DFT (PBE) predicts that Li3SbO4 in P-43m has a formation energy of -1.46 eV per atom.